Computed values

Compound; System; Method; Remark; Result
gas-phase bond fission of NiF(OH) yielding Ni(OH) + F; -; B2GP-PLYP-D3(BJ)//ωB97X-D3(BJ); "not checked against measurements; spin-contaminated; an electronic state is unsure"; BDE at 0 K 5.47 eV
amorphous Al2O3 surface with an OH density of 7.2 nm⁻²; "reaction [C2H3O2]* + Mo(C6H6)2 → [C2H3O2]Mo(C6H6)* + C6H6 at a full inhibitor layer of acetic acid (bound by AcOH + OH* → C2H3O2* + H2O; 5.4 per nm²), in-plane cell area 1.11 nm²"; r2SCAN+rVV10; "not checked against measurements; a structure isn't fully relaxed; one patch of a glass that a learned potential made; the reference layer relaxed to a lower form; the slab has a lower form"; overall reaction energy, separated reactants to separated products 1.33 eV
CH2CHCH2 on the (211) surface of iridium precovered with 3.7 oxygen atoms per nm²; slab cell with a surface area of 1.09 nm²; optB88-vdW//rev-vdW-DF2; the same calculation in rev-vdW-DF2 missed its lab check on clean surfaces; "E_form using CH4 gas and H2 gas as references 1.65 eV; change in adsorption energy relative to the clean surface (positive = weaker binding) 0.81 eV"
CoO(ads) on Co(0001); -; rev-vdW-DF2; this method missed its lab check on binding energies; "free energy of adsorption with harmonic vibrational contributions at 200 °C and 10 Pa -3.28 eV; free energy of adsorption with harmonic vibrational contributions at 300 °C and 10 Pa -3.02 eV; free energy of adsorption with harmonic vibrational contributions at 400 °C and 10 Pa -2.76 eV"